Calculated properties

* CsInP2O7 [P21/c]: r²SCAN hole effective mass along a direction 13° from [101] 3.1 m_e, hole mass along the b-axis 8.2 m_e, hole effective mass along a direction 19° from [10−1] 13 m_e
* Sc2Ir6C [Fm-3m]: r²SCAN elastic constant C11 452 GPa, elastic constant C12 193 GPa, elastic constant C44 169 GPa